[HSE (33% exact exchange) defect and phase energies in mass action] beryllium-doped GaAs with a dopant concentration of 10^20.5 cm⁻³, grown at 900 °C and anion share 0.7 (remark: in holes, at the solubility limit): log10 of the doping limit in cm⁻³ = 19.91
[HSE (25% exact exchange, 33% in cubic BN) defect energies in mass action] beryllium-doped BAs with a dopant concentration of 10^18.8 cm⁻³, grown at 900 °C and anion share 1 (remark: in holes, at the solubility limit): log10 of the doping limit in cm⁻³ = 18.97
[our DFT code (r2SCAN)] niobium-doped WSe2 with a dopant concentration of 10^20.3 cm⁻³, grown at 700 °C and anion share 0.65 (remark: in holes, at the solubility limit): log10 of the doping limit in cm⁻³ = 20.78
[VASP (PBEsol with hybrid band edges)] 400 °C-annealed CdTe with a ZnTe content of 50% and phosphorus doping of 10^17.25 cm⁻³ (growth conditions: 1000 °C, anion share 0, 10^0 bar hydrogen) (remark: in holes, at the solubility limit): log10 of the doping limit in cm⁻³ = 18.94
[HSE (25% exact exchange in Si, 33% in Ge) defect energies in mass action] Ge:Ga (N_Ga = 10^20.06 cm⁻³, T_growth = 900 °C) (remark: in holes, at the solubility limit): log10 of the doping limit in cm⁻³ = 20.72
[HSE (25% exact exchange, 33% in cubic BN) defect energies in mass action] beryllium-doped BP with a dopant concentration of 10^18.95 cm⁻³, grown at 1100 °C and anion share 0.24 (remark: in holes, at the solubility limit): log10 of the doping limit in cm⁻³ = 18.84
[VASP (PBEsol)] Si, doped with 10^20.63 cm⁻³ Ga, grown at 900 °C (remark: in holes, at the solubility limit): log10 of the doping limit in cm⁻³ = 19.88
[our DFT code (r2SCAN)] silver-doped SnSe with a dopant concentration of 10^20.3 cm⁻³, grown at 700 °C and anion share 1 (remark: in holes, at the solubility limit): log10 of the doping limit in cm⁻³ = 20.47
[VASP (PBEsol with hybrid band edges)] sodium-doped SnSe with a dopant concentration of 10^18.92 cm⁻³, grown at 450 °C and anion share 1 (remark: in holes, at the solubility limit): log10 of the doping limit in cm⁻³ = 19.93
[VASP (PBEsol with hybrid band edges)] lithium-doped ZnTe with a dopant concentration of 10^18.3 cm⁻³, grown at 1000 °C and anion share 0.8 (remark: in holes, at the solubility limit): log10 of the doping limit in cm⁻³ = 18.62
[our DFT code (r2SCAN)] GaSb doped to 10^19.7 cm⁻³ with germanium, grown at 700 °C in 10^−2.5 bar of hydrogen with the anion chemical potential a fraction 0.5 of the way from the anion-poor to the anion-rich limit, and subsequently annealed at 375 °C (remark: in holes, at the solubility limit): log10 of the doping limit in cm⁻³ = 20.43
[HSE06 defect energies in mass action] 4H-SiC grown at T = 1550 °C with anion share 1 and doped with Al to 10^17.75 cm^-3 (remark: in holes, at the solubility limit): log10 of the doping limit in cm⁻³ = 18.18